Computed values

When an In atom (bonded to 6 O at 2.09 to 2.37 Å) in amorphous InGaZnO4 (defect-free, quenched sample 4) is calculated with DFT-r2SCAN (remark: such values missed their lab check, which had only other elements; a learned potential made the glass), the quadrupole coupling C_Q of ¹¹⁵In is 230 MHz and the field-gradient asymmetry η is 0.63.